First-principles data

compound & symmetry & method & result \\
\hline
BaSi$_2$P$_2$ & P4$_2$mc & r²SCAN shifted to the HSE06 gap & computed absorption onset relative to the band gap 0.69 eV; direct absorption onset at α = 10 μm⁻¹ 2.33 eV; absorption coefficient at 589 nm from direct transitions 1.8 per μm; ideal solar cell efficiency for a 0.5 μm thick absorber with direct absorption only 14.0 % \\
NbIr$_6$Al$_5$ & Immm & r2SCAN meta-GGA & shortest Ir–Al bond length 2.60 Å; shortest Nb–Ir bond length 2.67 Å \\
Sc2AlN & P63/mmc & r2SCAN meta-GGA & ω$_p$ 4.16 eV; v$_F$,rms 4.42 ×10⁵ m/s; ρλ 13.5 ×10⁻¹⁶ Ω m²; minimum plasma frequency 2.02 eV; maximum plasma energy ħω_p 4.89 eV; resistivity–mean free path product along the best axis 9.90 ×10⁻¹⁶ Ω m² \\
MnIn(BF4)F2 & C2 & r²SCAN+U & elastic constant C$_{11}$ 21.8 GPa; elastic constant C$_{12}$ 18.7 GPa; elastic constant C$_{13}$ 10.3 GPa; elastic constant C$_{22}$ 21.9 GPa; elastic constant C$_{23}$ 4.2 GPa; elastic constant C$_{33}$ 20.7 GPa \\
CuSbSe & Pnma & r2SCAN meta-GGA & ω$_p$ 0.33 eV; v$_F$,rms 2.42 ×10⁵ m/s; minimum plasma frequency 0.24 eV; maximum plasma energy ħω_p 0.41 eV; resistivity–mean free path product along the best axis 811 ×10⁻¹⁶ Ω m² \\
VCoIr & P6$_3$/mmc & r2SCAN meta-GGA & electric field gradient V$_{zz}$ at V 3.16 ×10²¹ V/m²; EFG asymmetry (V) 0.00; size of the V NMR quadrupolar coupling C$_Q$ 3.98 MHz; position of the highest-frequency peak in the vanadium NQR spectrum 0.853 MHz; electric field gradient V$_{zz}$ at Co 5.15 ×10²¹ V/m²; EFG asymmetry (Co) 0.00 \\
MoMn$_4$Ga & F$\bar{4}$3m & r2SCAN meta-GGA & optical dielectric constant (real part, 633 nm) -2.8; imaginary part of the dielectric function at 633 nm 37 \\
Y$_2$Rh$_3$PdGa$_4$ & P$\bar{4}$m2 & r2SCAN meta-GGA & R at λ = 450 nm 54 %; R at λ = 550 nm 51 %; R at λ = 633 nm 55 %; R at λ = 650 nm 57 % \\